Calculated properties

Compound & Space group & Case & Functional & Remark & Result \\
\hline
β-Si$_3$N$_4$ & - & $\mathrm{B_{Si}}$–$\mathrm{H_{i}}$ center, charge -1, spin 1/2, about C1 symmetry, nucleus: Si with 4 N at 1.73 to 1.76 Å, 2.63 Å from the atom with the most spin & PBEsol on HSE06 geometries & this charge is never the stable one; the isotropic part lacks core polarization & isotropic ²⁹Si hyperfine coupling a -2.62 MHz; axial ²⁹Si hyperfine coupling b (A∥ = a + 2b) -0.42 MHz \\
B-Ta2O5 & C2/c & Re on Ta's site & HSE06 & - & emission width at 300 K (hole capture at charge +1) 0.72 eV \\
the reaction Ru(EtCp)2* → Ru(cyclo[C(CHCH3)CHCHCHCH])(EtCp)* + H* on Ru(0001) & - & - & harmonic transition-state theory on RPBE//rev-vdW-DF2 & the reactant is unbound in this method, so this means little & log10 of the forward rate constant in s⁻¹ (200 °C) 6.8; log10 of the forward rate constant in s⁻¹ (300 °C) 7.9; log10 of the forward rate constant in s⁻¹ (400 °C) 8.7 \\
fully oxygen-covered TiN(111), with the O adatoms extending the N sublattice and a third of them carrying H & - & N atom (in C2H7N, which has no bond to the surface; bonded to H and 2 C) of reacted Sn(NMe2)4 (split into C6H20N3Sn (with H2 from the slab, with no bond to the surface) and C2H7N (with H from the slab, with no bond to the surface)), coverage 1.08 per nm² & r2SCAN ΔSCF on r2SCAN+rVV10 geometries & its lab check passed, but had no case like this; an idealized termination; other products may be lower; the hole is probably overscreened in this small cell & core-level N 1s binding energy (from the Fermi level, calibrated to one measured line) 399.60 eV; core-level N 1s binding-energy shift (relative to the substrate's own line) 2.39 eV; final-state (screening) part of the N 1s shift (relative to the substrate's own line) 2.55 eV \\
gas-phase reaction WMe6 + NH3 → WMe5(NH2) + CH4 & - & - & r2SCAN-D4//PBE0-D3(BJ) & not checked against measurements & reaction enthalpy at 298 K -92.2 kJ/mol \\
gas-phase EI fragmentation pathway AlCl2(OH) + e⁻ → AlCl(OH) + Cl⁺ + 2e⁻ & - & - & B2GP-PLYP-D3(BJ)//ωB97X-D3(BJ) & not checked against measurements & thermochemical threshold energy at 0 K 17.85 eV \\
a-InGaZnO$_4$ & - & O atom (bonded to 1 In, 1 Ga and 2 Zn; 2.88 Å from the defect) at an O vacancy holding one H (charge +1; as H on metal; the missing O was bonded to 1 In, 2 Ga and 1 Zn; nearest metals Ga at 1.9 Å, Zn at 2.1 Å, In at 2.3 Å, Ga at 2.5 Å and Ga at 2.9 Å) & r²SCAN & such values missed their lab check; a learned potential made the glass & quadrupole coupling C_Q of ¹⁷O 2.74 MHz; field-gradient asymmetry η 0.24 \\
a-InGaZnO (In:Ga:Zn = 1:4:1) & - & O atom (neighbours Ga at 1.89 Å (which has 4 O), Ga at 1.91 Å (5 O), Ga at 2.03 Å (4 O); 2.38 Å from the defect) at interstitial H (charge -1; as H on metal; nearest metals Zn at 1.6 Å, Ga at 1.8 Å, Ga at 2.7 Å, Ga at 3.4 Å and Ga at 3.4 Å) & HSE06 ΔSCF on r2SCAN geometries & not checked against measurements; a learned potential made the glass; usually not the lowest form at this charge; without the cell's charged background, about 0.2 eV higher per unit of positive charge & core-level O 1s binding-energy shift (relative to its element's mean in the defect-free film) 0.29 eV \\
gas-phase reaction SnMe3(NHiPr) → SnHMe3 + HN=CMe2 & - & - & PBE0-D3(BJ) & not checked against measurements & activation enthalpy at 298 K (one step) 225.7 kJ/mol; activation entropy at 298 K and 1 bar (one step) -11 J/(mol K) \\
beta-Ga$_2$O$_3$ & - & $\mathrm{N_{O}}$ defect, on the 4i site with 3 Ga neighbours at a mean 1.87 Å & r²SCAN & - & distance from the N atom to its nearest neighbour, O (charge +1) 1.53 Å; displacement of the N atom from the lattice site (charge +1) 0.58 Å; distance from the N atom to its nearest neighbour, Ga (charge 0) 1.88 Å; displacement of the N atom from the lattice site (charge 0) 0.02 Å; distance from the N atom to its nearest neighbour, Ga (charge -1) 1.80 Å; displacement of the N atom from the lattice site (charge -1) 0.05 Å \\
SiH$_4$ on Cl-covered, Si-terminated TiSi$_2$(111) (C54 phase, Cl coverage 7.3 nm⁻²) & - & 1.36 nm² cell & optB88-vdW//rev-vdW-DF2 & the same calculation in rev-vdW-DF2 missed its lab check on clean surfaces; the surface itself rearranges; the layer rearranges into a lower form than its reference; may include a further rebuilding of the surface & adsorption energy (negative if bound) -0.36 eV \\
intermediate in the aqueous cleavage of the Ti-N bond of Ti(NH2)3-NHTi(NH2)3 (a cluster model of a nitrogen-rich nitride of Ti) by HF & - & 3 further explicit waters, etchant at 1 mol/L, a path on which the metal first binds the new group; at this point: with the bond whole and a new group other than water on the metal & B3LYP-D4/C-PCM & - & Ti-N distance (bond to the leaving group) 2.169 Å \\
(100) silicon with a 2×1 dimer reconstruction and every dimer atom singly F-terminated & - & etch step (*O)(*Si)(*SiF)SiF + HF(g) → (*O)(*Si)SiF2 + *SiHF (HF breaking the Si-Si dimer bond; O inserted in one of its back bonds), 1.18 nm² cell & transition-state theory on HSE06-D3(BJ)//r2SCAN+rVV10 with a ωB97M-V cluster correction & r2SCAN+rVV10 missed its lab check on barriers & log10 of the rate of crossing the barrier in s⁻¹ (from the gas at 1 Torr, per free site, 25 °C) -19.0; log10 of the rate of crossing the barrier in s⁻¹ (from the gas at 1 Torr, per free site, 250 °C) -9.5; log10 of the rate of crossing the barrier in s⁻¹ (from the gas at 1 Torr, per free site, 600 °C) -4.3; log10 of the rate constant of crossing the barrier in s⁻¹ (from the adsorbed state, 25 °C) -15.0; log10 of the rate constant of crossing the barrier in s⁻¹ (from the adsorbed state, 250 °C) -3.5; log10 of the rate constant of crossing the barrier in s⁻¹ (from the adsorbed state, 600 °C) 2.6 \\
asymmetric Σ3 (77$\bar{2}$)//(1 1 10) tilt boundary about [1$\bar{1}$0] in BCC Mo & - & - & r²SCAN & not checked against measurements & work of separation 5.11 J/m² \\
otherwise clean mixed-dimer GaP(001)-(2×4) surface & - & reaction PH3(g) + CH3* → PH2* + CH4(g) (exchange with a surface group; the molecule's H atom bonds to the surface group's C atom, and the rest of the molecule stays on the surface) at a surface Ga atom, a neighbouring P bears H, 2.36 nm² cell & transition-state theory on rev-vdW-DF2//r2SCAN+rVV10 & not checked against measurements & log10 of the rate of crossing the barrier in s⁻¹ (from the gas at 1 Torr, per free site, 400 °C) -7.4; log10 of the rate of crossing the barrier in s⁻¹ (from the gas at 1 Torr, per free site, 550 °C) -5.7; log10 of the rate of crossing the barrier in s⁻¹ (from the gas at 1 Torr, per free site, 700 °C) -4.4; log10 of the rate constant of crossing the barrier in s⁻¹ (from the adsorbed state, 400 °C) -1.2; log10 of the rate constant of crossing the barrier in s⁻¹ (from the adsorbed state, 550 °C) 1.1; log10 of the rate constant of crossing the barrier in s⁻¹ (from the adsorbed state, 700 °C) 2.7 \\
bare TiN(100) compared with a-Si$_3$N$_4$ terminated by 4.3 NH$_2$ and 4.3 NH groups per nm² & - & initial uptake of bis(cyclopentadienyl)ruthenium after the inhibitor aniline (100 Pa; a layer with a one-molecule gap in each cell wherever it stays), precursor at 10 Pa & transition-state theory on optB88-vdW//r2SCAN+rVV10 (no better than guessing on published processes) & r2SCAN+rVV10 missed its lab check on sticking probabilities; first steps on ideal surfaces, not a film's selectivity; one patch of a glass that a learned potential made; the slab has a lower form; this approach missed its lab check on selectivity; uptake on TiN(100) is rough & log10 of the uptake rate on TiN(100) over that on Si3N4 (150 °C) 21.8; log10 of the uptake rate on TiN(100) over that on Si3N4 (350 °C) 14.8 \\
a-HfO$_2$ (6.7 OH/nm²) & - & reaction O-H* + Hf(NEtMe)4 → O-Hf(NEtMe)3* + HNEtMe (Hf(NEtMe)4 = tetrakis(ethylmethylamido)hafnium) at a full inhibitor layer of (dimethylamino)trimethylsilane (bound by SiMe3(NMe2) + H* → SiC3H9* + C2H7N; 2.5 per nm²), less one molecule per cell,, 1.19 nm² cell & HSE06-D3(BJ)//r2SCAN+rVV10 & not checked against measurements; one patch of a glass that a learned potential made; the top may be a constrained point on the way into the layer & transition-state energy (relative to the separated reactants) -0.74 eV; shift of the transition-state energy by the inhibitor (inhibited less uninhibited surface, each at its best site) 1.45 eV \\
gas-phase silylation reaction ZnCl$_2$ + SiHCl$_3$ → Zn(SiCl$_3$)Cl + HCl & - & - & PBE0-D3(BJ)//ωB97X-D3(BJ) & not checked against measurements & activation enthalpy at 298 K (from separated reactants, singlet path) 170.3 kJ/mol \\
gaseous MoF3(NH2)⁻ & - & quartet, anion of: amidotrifluoromolybdenum & ωB97X-D3(BJ) & - & largest F-Mo-N angle 137 degrees \\
polar Pca2₁ phase of Hf$_{0.5}$Zr$_{0.5}$O$_2$ with 6.25 cat.% Ti & - & (111) film at +2% biaxial strain, one quasi-random Hf15Zr15Ti2O64 cell, uniform polarization reversal with oxygen crossing the cation planes, through Pbcm & r2SCAN+rVV10 & this method missed its lab check; real films switch at far lower fields & intrinsic coercive field from the path's steepest slope (forward) 14.5 MV/cm; intrinsic coercive field from the path's steepest slope (backward) 15.4 MV/cm \\
α-cristobalite SiO$_2$(101) surface with 4.9 single silanol groups per nm² & - & band of the Si-O stretch of OH bonded to Si (mixed with the motion of the slab's own bonds; one mode per cell) at the reacting site after the step O-H* + GaMe3 → O-GaMe2* + CH4, 1.6 nm² cell & GGA-PBEsol & not checked against measurements; the product may have lower forms & infrared intensity (per cell, field normal to the surface) 45 km/mol \\
the reaction SiH3* → SiH2* + H* on Si-terminated TaSi2(10-12) & - & - & r2SCAN+rVV10//rev-vdW-DF2 & the same calculation in rev-vdW-DF2 missed its lab check & activation barrier from the adsorbed reactant 0.19 eV \\
gas-phase reaction TiBr3 → TiBr2 + Br & - & - & PBE0-D3(BJ) & - & bond dissociation enthalpy at 298 K 362.9 kJ/mol; reaction entropy at 298 K and 1 bar 133 J/(mol K) \\
product complex (PC) for the abstraction WCl$_6$(g) + CH$_3$(g) → WCl$_5$(g) + CH$_3$Cl(g) & - & doublet & ωB97M-V//ωB97X-D3(BJ) & not checked against measurements; strong spin-orbit coupling is left out & enthalpy at 298 K relative to the separated reactants -192.4 kJ/mol \\